Simulation summary

Hf2CBi in P63/mmc
functional: DFT (r2SCAN)
electronic DOS in a window of about ±0.2 eV centered on the Fermi energy: 0.415 states/eV per atom

RuIr in I4₁/amd
functional: DFT (PBEsol)
heat of formation: -0.02 eV atom⁻¹

ordered PtS₀.₇₅SeTe₀.₂₅ in Cm, neutral Se vacancy (V_Se) (site 1 of 4), supercell of 24 atoms
functional: r²SCAN+rVV10
average outward relaxation of the first-neighbor shell around the defect: 0.057 Å
maximum atomic displacement in the host lattice: 0.102 Å

ordered Hg₀.₂Zn₀.₈S₀.₈Se₀.₂ in Cm, neutral S vacancy (V_S) (site 1 of 4), 30-atom cell, μi = μi(pure element)
functional: r²SCAN+D4
E_f: 4.13 eV

Sn₂Si₄C₃Ge₃ in P1, neutral Si vacancy (V_Si) (site 4 of 4), supercell of 24 atoms
functional: DFT (r2SCAN)
electronic DOS in a window of about ±0.4 eV centered on the Fermi energy: 0.160 states/eV per atom

SrPdP in I41md, (100) surface, 10.5 Å film
functional: hybrid DFT (HSE06)
electronic DOS in a window of about ±0.2 eV centered on the Fermi energy: 0.409 states/eV per atom

ZrRhAl₅ in P4/mmm, neutral antisite Rh on the Zr sublattice (Rh_Zr), supercell of 28 atoms
functional: HSE03
electronic DOS in a window of about ±0.4 eV centered on the Fermi energy: 0.254 states/eV per atom

NbNi in P4/nmm
functional: hybrid DFT (HSE06)
electronic DOS in a window of about ±0.4 eV centered on the Fermi energy: 0.511 states/eV per atom
GH: 78.14 GPa
Hill Young's modulus EH: 208.6 GPa
c11: 277.2 GPa
c12: 189.4 GPa
c13: 160.1 GPa
experiment: NbNi (amorphous): Young's modulus 132 GPa (298 K)

Hf2CN in P4/nmm, (100) surface, 6.4 Å film
functional: DFT (r2SCAN)
electronic DOS in a window of about ±0.2 eV centered on the Fermi energy: 0.491 states/eV per atom

BaPd₄BiP₂ in P4/mmm, As-for-Bi substitution (As_Bi), 1/4 substitution
functional: DFT (r2SCAN)
electronic DOS in a window of about ±0.4 eV centered on the Fermi energy: 0.553 states/eV per atom

La₄Si₂Sb in I4̄2d, Cu-for-Si substitution (Cu_Si), 1/8 substitution
functional: r²SCAN+SOC
substitutional energy: 1.90 eV

LaPtNi2Pd2 in Cmmm
functional: MACE-MPA-0 (machine-learned potential)
atomic volume: 17.4 Å3/atom

(110)-oriented Sr₄GaBi surface in C2/c, 15.1 Å thin film
functional: DFT (r2SCAN)
mean nearest-neighbor separation: 3.241 Å
height difference between the highest and lowest nuclei in the film: 12.41 Å
shortest interatomic distance: 3.138 Å

Ti₃Pt in Pm3̄n, Mg-for-Pt substitution (Mg_Pt), 1/8 substitution
functional: DFT (r2SCAN)
substitutional energy: 3.67 eV

Na₂Ge₃P₃ in P1̄
functional: MGGAC
calculated max. energy gap near EF: 1.820 eV
calculated electronic gap between occupied and empty levels: 1.820 eV

hexagonal zirconium monoxide, Ag-for-Zr substitution (Ag_Zr) (6-fold site), 1/18 substitution
functional: DFT (PBEsol)
substitutional energy: 4.75 eV